{"formula": "amorphous B44Si39P17 oxide", "xc": "r²SCAN with HSE06's shift", "remark": "a learned potential made the glass", "calculated Tauc gap [eV]": 7.77, "refractive index at 633 nm": 1.475}
{"formula": "39HfO2–39ZrO2–22TiO2 glass (mol%)", "xc": "r²SCAN with HSE06's shift", "remark": "a learned potential made the glass", "calculated Tauc gap [eV]": 4.42, "refractive index at 633 nm": 2.210}
{"formula": "amorphous Si82Ca18 oxide", "xc": "r²SCAN with HSE06's shift", "remark": "a learned potential made the glass", "calculated Tauc gap [eV]": 6.97, "refractive index at 633 nm": 1.523}
{"formula": "62.3SiO2–28.4MgO–9.3B2O3 glass (mol%)", "xc": "r²SCAN with HSE06's shift", "remark": "a learned potential made the glass", "calculated Tauc gap [eV]": 6.56, "refractive index at 633 nm": 1.530}
{"formula": "61.4HfO2–13.6La2O3–13.6ZrO2–11.4SiO2 glass (mol%)", "xc": "r²SCAN with HSE06's shift", "remark": "a learned potential made the glass", "calculated Tauc gap [eV]": 5.44, "refractive index at 633 nm": 2.038}
{"formula": "amorphous Si37Ge29Te34", "xc": "r²SCAN with HSE06's shift", "remark": "a learned potential made the glass; this method failed a lab check: Tauc gap, between like materials", "calculated Tauc gap [eV]": 0.598}
{"formula": "amorphous Ta68La32 oxide", "xc": "r²SCAN with HSE06's shift", "remark": "a learned potential made the glass", "calculated Tauc gap [eV]": 4.91, "refractive index at 633 nm": 2.056}
{"formula": "amorphous Hf72Sr28 oxynitride with 29% N", "xc": "r²SCAN with HSE06's shift", "remark": "a learned potential made the glass", "calculated Tauc gap [eV]": 3.45, "refractive index at 633 nm": 2.159}
{"formula": "Si19Sb15Te66 glass", "xc": "r²SCAN with HSE06's shift", "remark": "a learned potential made the glass; this method failed a lab check: Tauc gap, between like materials", "calculated Tauc gap [eV]": 0.978}
{"formula": "Ge27Te39Se34 glass", "xc": "r²SCAN with HSE06's shift", "remark": "a learned potential made the glass; this method failed a lab check: Tauc gap, between like materials", "calculated Tauc gap [eV]": 0.998}
{"formula": "amorphous As27Se65S8", "xc": "r²SCAN with HSE06's shift", "remark": "a learned potential made the glass; this method failed a lab check: Tauc gap, between like materials", "calculated Tauc gap [eV]": 1.53}
{"formula": "amorphous Si51Al49 oxynitride with 31% N", "xc": "r²SCAN with HSE06's shift", "remark": "a learned potential made the glass", "calculated Tauc gap [eV]": 5.34, "refractive index at 633 nm": 1.745}
{"formula": "39.3TiO2–38GeO2–16Nb2O5–6.7Ta2O5 glass (mol%)", "xc": "r²SCAN with HSE06's shift", "remark": "a learned potential made the glass", "calculated Tauc gap [eV]": 4.40, "refractive index at 633 nm": 2.092}
{"formula": "56.1HfO2–23.7Y2O3–20.1Al2O3 glass (mol%)", "xc": "r²SCAN with HSE06's shift", "remark": "a learned potential made the glass", "calculated Tauc gap [eV]": 5.70, "refractive index at 633 nm": 1.954}
{"formula": "Ge18Sb18Se64 glass", "xc": "r²SCAN with HSE06's shift", "remark": "a learned potential made the glass; this method failed a lab check: Tauc gap, between like materials", "calculated Tauc gap [eV]": 1.73}
{"formula": "amorphous Si59Mg33Al8 oxide", "xc": "r²SCAN with HSE06's shift", "remark": "a learned potential made the glass", "calculated Tauc gap [eV]": 6.17, "refractive index at 633 nm": 1.564}